Task: estimate the harmonic transition-state theory on optB88-vdW//rev-vdW-DF2 result for the reaction MoF6* → MoF5* + F* on Mo(110) precovered with 10.7 F per nm² (1.12 nm² cell) (remark: the same calculation in rev-vdW-DF2 missed its lab check on clean surfaces' barriers; the layer rearranges into a higher form than its reference, and a lower one may exist; an adsorbed state may be short-lived; it may split as it lands; the layer has a lower arrangement that the search missed; DFT didn't follow the whole path).
Answer: log10 of the reverse reaction rate per site in s⁻¹ at unit coverages and 300 °C 2.4

Task: estimate the RPBE//r2SCAN+rVV10 result for the reaction In* + F* + Hdmae(g) → In(dmae)* + HF(g) (dmae = 2-dimethylaminoethoxide) at a top In atom (originally bonded to 3 O and 3 F) on surface-fluorinated bixbyite In2O3(111) (F coverage: 3.4 atoms/nm²) (surface unit cell of 1.78 nm²) (remark: not checked against measurements).
Answer: reaction energy for uptake of the ligand 0.44 eV

Q: What does r2SCAN + Kubo-Greenwood on PBEsol geometries give for random substitution of tungsten by nickel in W in Im-3m, #229 (concentration of 12.0 per 100 host sites, no thermal vibrations, isotropic average)?
A: The residual resistivity ρ0 is 62.3 μΩ cm and the concentration-normalised residual resistivity of the defects is 5.2 μΩ cm per % of sites.

Q: What does rev-vdW-DF2 give for Ti(CH3CH(CH3)O)4* → Ti(CH3CH(CH3)O)3* + CH3CH(CH3)O* over Si-terminated C54 TiSi2(111) at 4.4 preadsorbed I per nm² (1.82 nm² surface supercell) (remark: this method missed its lab check on clean surfaces' barriers; the surface itself rearranges; the layer rearranges into a higher form than its reference, and a lower one may exist; only an estimate, as no saddle converged)?
A: The forward barrier Ea,fwd, referenced to the adsorbed reactant is 0.73 eV.